Simulation summary

Task: estimate the DFT-r2SCAN result for Ga2Li2SeS3 (C2).
Answer: cell volume per atom 21 Å3/atom